Al(CH3)3Cl on Ni(111) by rev-vdW-DF2 (remark: a bond is so stretched that an adsorbate may be little more than its pieces) => aluminum–chlorine bond length in the adsorbate 2.27 Å